Calculated properties

crystal	space group	case	functional	remark	result
O-covered Mo(110) (0.50 ML, threefold sites, 2×1)	-	F atom (bonded to Hf; one of 2 alike) of intact adsorbed HfF4, θ = 0.89 nm⁻²	r2SCAN+rVV10	-	length of the F–Hf bond 1.89 Å; vertical offset Δz from the highest non-H atom of the pre-adsorption surface 3.1 Å
the gas-phase reaction SiH3I → SiH3 + I	-	-	a collision-limit estimate on CCSD(T)//PBE0-D3(BJ)	not checked against measurements	log10 k∞ (s⁻¹), upper bound, 200 °C -16.9; log10 k∞ (s⁻¹), upper bound, 300 °C -11.1; log10 k∞ (s⁻¹), upper bound, 400 °C -7.1
Cl adsorbed on clean RuAl(110), coverage 4.0 nm⁻²	-	reaction Cl(g) → Cl(surface), 1.00 nm² surface cell	RPBE//r2SCAN+rVV10	r2SCAN+rVV10 missed its lab check; r2SCAN+rVV10's magnetism here may be an artefact	average ΔE of reaction over the coverage range from zero to the present coverage -3.10 eV
amorphous Al2O3 with 7.2 OH per nm²	-	band of the symmetric C-H stretch of CH3 bonded to Si (3 modes per cell) at the reacting site after the step O-H* + SiMe3(NMe2) → O-SiMe3* + HNMe2, 1.1 nm² cell	r2SCAN+rVV10	not checked against measurements; one small patch, and a learned potential made the glass; the product may have lower forms	per-cell infrared absorption intensity for light polarized normal to the surface 6.5 km/mol
Al in place of one Zr atom 4.6 Å below the Si-terminated ZrSi2(021) surface	-	axes c < a < b	BEEF-vdW on rescaled rev-vdW-DF2 geometries	the same calculation in rev-vdW-DF2 missed its lab check on pure metals; metastable, as a structure with a displaced host atom lies lower	substitution energy of Al for Zr relative to bulk Al and bulk Zr 3.83 eV
gaseous AgCl(CO)	-	name: carbonylchlorosilver	CCSD(T)//ωB97X-D3(BJ)	not checked against measurements	IP_vert 9.94 eV; IP_ad 9.85 eV; EA_v 0.38 eV; adiabatic electron affinity 0.82 eV; anion vertical detachment energy 1.38 eV
low-cristobalite SiO2(101) (single-silanol coverage: 4.9 nm⁻²)	-	band of the torsion of OH bonded to Si (one mode per cell) at the reacting site after the step O-H* + Si(nPr)(OMe)3 → O-Si(nPr)(OMe)2* + MeOH, cell area 1.6 nm²	PBEsol	not checked against measurements; the product may have lower forms	per-cell infrared absorption intensity for light polarized normal to the surface 7.5 km/mol
a 2-atom W cluster on monolayer 1T-PtSe2	-	unreacted with the surface	rev-vdW-DF2	the same calculation in r2SCAN+rVV10 missed its lab check; rests on an intact structure that is metastable against reacting with the surface; the flat form isn't level	energy of the heaped or upright form less the flat-lying form 0.38 eV
sinoite (N2OSi2)	-	pair made of an O vacancy and an O vacancy, q = -2	r²SCAN	the vacancy's electrons may be shared out unevenly	Bader atomic charge at a single N site (distance to defect centre: 2.6 Å) -2.32 e; Bader atomic charge at a single N site (distance to defect centre: 2.7 Å) -2.32 e; 2-atom average of the N net atomic charge (Bader) at 3.1 Å from the defect center -2.30 e; 2-atom average of the N net atomic charge (Bader) at 3.5 Å from the defect center -2.29 e; 2-atom average of the N net atomic charge (Bader) at 3.7 Å from the defect center -2.30 e; Bader atomic charge at a single Si site (distance to defect centre: 3.8 Å) 3.12 e
a-Ta50Si20N30	-	spin-degenerate, interatomic distances up to the covalent bond length sum rA + rB plus 0.45 Å	r²SCAN	a learned potential made the glass	mean number of silicon atoms coordinating each nitrogen atom 0.08; mean number of tantalum atoms coordinating each nitrogen atom 4.90; mean number of nitrogen atoms coordinating each silicon atom 0.12; average first-shell coordination of Si by Si 1.15; mean number of tantalum atoms coordinating each silicon atom 6.89; mean number of nitrogen atoms coordinating each tantalum atom 2.94
amorphous Si3N4 with 4.3×10¹⁴ cm⁻² NH2 and 4.3×10¹⁴ cm⁻² NH	-	(cyclopentadienyl)tris(dimethylamido)hafnium adsorbed on a full inhibitor layer of pivalic acid (bound by tBuCOOH + NH2* → C5H9O2* + NH3; 3.4 per nm²), 1.16 nm² supercell	rev-vdW-DF2//r2SCAN+rVV10	not checked against measurements; one patch of a glass that a learned potential made; the slab has a lower form	molecular adsorption energy (negative if bound) -0.67 eV
Fe	Im-3m	cleavage through a sheet of Cu on Fe sites in the (110) plane, 4.55 Cu per nm² or 1 per 4 primitive cells of the plane, neutral cell, cut between atomic planes 1.97 Å apart, with Cu on the relaxed surface after cleaving	PBEsol	-	workfunction (of the face with Cu) 4.86 eV
gaseous MoOI2	-	10 Pa partial pressure, N2 buffer gas at 100 Pa	unimolecular rate theory on ωB97M(2)//PBE0-D3(BJ)	the same calculation in ωB97M-V missed its lab check on main-group rates	upper bound on the total one-step unimolecular decomposition rate constant, as log10(k/s⁻¹), at 100 °C -29.4; upper bound on the total one-step unimolecular decomposition rate constant, as log10(k/s⁻¹), at 200 °C -20.6; upper bound on the total one-step unimolecular decomposition rate constant, as log10(k/s⁻¹), at 300 °C -15.0; upper bound on the total one-step unimolecular decomposition rate constant, as log10(k/s⁻¹), at 400 °C -11.1
two-dimensional NbOBr2 monolayer with the NbOI2-type lattice	-	at +4% strain along the metal-oxygen chain axis with the other axis held, relaxed from a polar start	PBEsol	not checked against measurements	2D stress along the metal-oxygen chain axis (positive if tensile) 2.93 N/m; 2D stress along the halogen-bridged axis (positive if tensile) 0.23 N/m
wurtzite GaN	P63mc	interstitial Pt, net spin 0 μB at charge +2 and 1 μB at charge +1	r²SCAN	such energies were too low in their lab check	vertical emission energy for radiative electron capture at charge state +2 1.46 eV; E_opt (vertical), hole photoionization to the valence band from charge +2 0.91 eV
OH-terminated amorphous HfO2 (6.7 OH nm⁻²)	-	reaction O-H* + Hf(MeCp)2Me(OMe) → O-Hf(MeCp)2(OMe)* + CH4 (Hf(MeCp)2Me(OMe) = methoxo(methyl)bis(methylcyclopentadienyl)hafnium) at a full inhibitor layer of butylphosphonic acid (bound by BuPO3H2 + OH* → PC4H10O3* + H2O; 3.3 per nm²), less one molecule per cell,, cell footprint 1.19 nm², gas pressure set to 10 Pa	transition-state theory on rev-vdW-DF2//r2SCAN+rVV10	not checked against measurements; an unconfirmed saddle; one patch of a glass that a learned potential made; with estimated vibrations	Arrhenius parameter Ea for the rate constant from the adsorbed state at 250 °C 0.92 eV; log10[k(250 °C)/s⁻¹] for the adsorbed precursor state reacting 2.6; log10 of the reaction probability per impingement at T = 250 °C -6.2
Cu	Fm-3m, #225	substitutional W-F pair (both on Cu sites), 108-site supercell, 4.59 Å apart, on lattice sites 4.37 Å apart, sharing no host neighbours	PBEsol on rescaled r2SCAN geometries	the same calculation in r2SCAN missed its lab check on indium's pairs in Cu and Ag	binding energy (positive for attraction) 0.071 eV
F⁻ formation from gaseous RuFCl3 by electron-induced ion-pair dissociation, leaving RuCl3⁺	-	-	CCSD(T)//ωB97X-D3(BJ)	not checked against measurements; some of this molecule's thresholds have a large triples correction; a ground state's spin is unsure	thermochemical threshold at 0 K 9.35 eV
indium–barium neutral-atom pair in isolation	-	unrestricted formalism, lowest electronic state obtained	scalar-relativistic r2SCAN	-	Nα − Nβ at R = 1.6 Å 1; Nα − Nβ at R = 1.8 Å 1; Nα − Nβ at R = 2 Å 1; Nα − Nβ at R = 2.2 Å 1; Nα − Nβ at R = 2.4 Å 3; Nα − Nβ at R = 2.6 Å 3
monoclinic Ga2O3	-	C replacing O, O site, CN = 3 (Ga), d_avg = 1.91 Å, M = 0 μB (q = +2), 1 μB (q = +1), metastable at q = +1	DD-r2SCAN	one charge is never the lowest (negative U); the host also self-traps holes; such values missed their lab check	luminescence band width at 0 K for capture of a hole by the defect with charge +1 0.59 eV
(La, Ta):ZrO2, antipolar orthorhombic Pbca, La/(all cations) = 6.25%, Ta/(all cations) = 6.25%	-	zero pressure, one Zr28La2Ta2O64 SQS	r2SCAN+rVV10	-	effective coordination number of O 3.3; average first-shell bond length of O 2.147 Å
Nb	Im-3m	Ge migration by the vacancy mechanism, path: the lowest for long-range travel, on Nb's site, paired with a vacancy of Nb	RPBE	an unconfirmed saddle	E_mig 0.56 eV
transition state of the gas-phase ligand metathesis of WF6 with Al(CH3)3 yielding W(CH3)F5 and Al(CH3)2F	-	S = 0 pathway	ωB97X-D3(BJ)	-	interatomic distance R(Al-F) of the incipient bond 1.97 Å; Mayer bond index for the forming Al-F bond 0.31
polar orthorhombic (Pca21) ZrO2 with Y on 6.25% of the cation sites and Nb on 6.25% of the cation sites	-	clamped to the polar phase's (001) plane at 0% biaxial strain, in its own lowest orientation, one quasi-random Zr28Y2Nb2O64 cell	HSE06 on r2SCAN+rVV10 geometries	not checked against measurements	computed band gap (counting any defect levels) 4.69 eV